AlMoO₃ (space group R3c), temperature: 300 / hybrid DFT (HSE06) / proportion of heat-carrying phonon scattering due to 4-phonon interactions at 300 K (Peierls-Boltzmann equation, HSE06 hybrid functional): 4.9 % / phonon MFP at 50% of cumulative κ_L at 300 K from the HSE06 Boltzmann transport equation: 49.3 nm
spinel MnIn₂O₄, temperature: 300 / hybrid DFT (HSE06) / proportion of heat-carrying phonon scattering due to 4-phonon interactions at 300 K (Peierls-Boltzmann equation, HSE06 hybrid functional): 4.5 % / phonon MFP at 50% of cumulative κ_L at 300 K from the HSE06 Boltzmann transport equation: 189.9 nm
Sr₂CoO₂I₂ (space group I4/mmm), temperature: 300 / HSE06+D3 / proportion of heat-carrying phonon scattering due to 4-phonon interactions at 300 K (Peierls-Boltzmann equation, HSE06 hybrid functional): 12.8 % / phonon MFP at 50% of cumulative κ_L at 300 K from the HSE06 Boltzmann transport equation: 13.4 nm
NiPtO₃ (space group R3c), temperature: 300 / hybrid DFT (HSE06) / proportion of heat-carrying phonon scattering due to 4-phonon interactions at 300 K (Peierls-Boltzmann equation, HSE06 hybrid functional): 2.4 % / phonon MFP at 50% of cumulative κ_L at 300 K from the HSE06 Boltzmann transport equation: 232.7 nm
KNiO2 (space group P-1), temperature: 300 / hybrid DFT (HSE06) / proportion of heat-carrying phonon scattering due to 4-phonon interactions at 300 K (Peierls-Boltzmann equation, HSE06 hybrid functional): 6.8 % / phonon MFP at 50% of cumulative κ_L at 300 K from the HSE06 Boltzmann transport equation: 10.0 nm
Ni₂Cr₂Ge₂O₉ (space group P3̄c1), temperature: 300 / hybrid DFT (HSE06) / proportion of heat-carrying phonon scattering due to 4-phonon interactions at 300 K (Peierls-Boltzmann equation, HSE06 hybrid functional): 2.6 % / phonon MFP at 50% of cumulative κ_L at 300 K from the HSE06 Boltzmann transport equation: 108.1 nm
SrCu₃Ge₄O₁₂ (space group Im3̄), temperature: 300 / hybrid DFT (HSE06) / proportion of heat-carrying phonon scattering due to 4-phonon interactions at 300 K (Peierls-Boltzmann equation, HSE06 hybrid functional): 2.6 %
MnCl₂ (space group Fd3̄m), temperature: 300 / hybrid DFT (HSE06) / proportion of heat-carrying phonon scattering due to 4-phonon interactions at 300 K (Peierls-Boltzmann equation, HSE06 hybrid functional): 9.0 % / phonon MFP at 50% of cumulative κ_L at 300 K from the HSE06 Boltzmann transport equation: 27.3 nm
Ni₅Al₆O₁₄ (space group C2/m), temperature: 300 / hybrid DFT (HSE06) / proportion of heat-carrying phonon scattering due to 4-phonon interactions at 300 K (Peierls-Boltzmann equation, HSE06 hybrid functional): 4.0 % / phonon MFP at 50% of cumulative κ_L at 300 K from the HSE06 Boltzmann transport equation: 58.7 nm
CoGa2O4 (space group Fd-3m), temperature: 300 / hybrid DFT (HSE06) / proportion of heat-carrying phonon scattering due to 4-phonon interactions at 300 K (Peierls-Boltzmann equation, HSE06 hybrid functional): 4.4 % / phonon MFP at 50% of cumulative κ_L at 300 K from the HSE06 Boltzmann transport equation: 185.7 nm
NdCrOSeS (space group C2/m), temperature: 300 / hybrid DFT (HSE06) / proportion of heat-carrying phonon scattering due to 4-phonon interactions at 300 K (Peierls-Boltzmann equation, HSE06 hybrid functional): 5.0 % / phonon MFP at 50% of cumulative κ_L at 300 K from the HSE06 Boltzmann transport equation: 39.3 nm / relative increase in HSE06 κ_ph at T = 300 K with all elements monoisotopic: 3.8 %
VO₂ (space group I4/m), temperature: 300 / hybrid DFT (HSE06) / proportion of heat-carrying phonon scattering due to 4-phonon interactions at 300 K (Peierls-Boltzmann equation, HSE06 hybrid functional): 5.8 % / phonon MFP at 50% of cumulative κ_L at 300 K from the HSE06 Boltzmann transport equation: 69.2 nm
CrRh₃O₆ (space group R3), temperature: 300 / hybrid DFT (HSE06) / proportion of heat-carrying phonon scattering due to 4-phonon interactions at 300 K (Peierls-Boltzmann equation, HSE06 hybrid functional): 1.0 % / phonon MFP at 50% of cumulative κ_L at 300 K from the HSE06 Boltzmann transport equation: 239.8 nm
Ni(BrO3)2 (space group Pa-3), temperature: 300 / hybrid DFT (HSE06) / proportion of heat-carrying phonon scattering due to 4-phonon interactions at 300 K (Peierls-Boltzmann equation, HSE06 hybrid functional): 24.0 % / phonon MFP at 50% of cumulative κ_L at 300 K from the HSE06 Boltzmann transport equation: 19.9 nm
RbMn₄O₈ (space group Cm), temperature: 300 / hybrid DFT (HSE06) / proportion of heat-carrying phonon scattering due to 4-phonon interactions at 300 K (Peierls-Boltzmann equation, HSE06 hybrid functional): 7.7 % / phonon MFP at 50% of cumulative κ_L at 300 K from the HSE06 Boltzmann transport equation: 12.0 nm
VO (space group Pmmn), temperature: 300 / hybrid DFT (HSE06) / proportion of heat-carrying phonon scattering due to 4-phonon interactions at 300 K (Peierls-Boltzmann equation, HSE06 hybrid functional): 6.0 % / phonon MFP at 50% of cumulative κ_L at 300 K from the HSE06 Boltzmann transport equation: 64.7 nm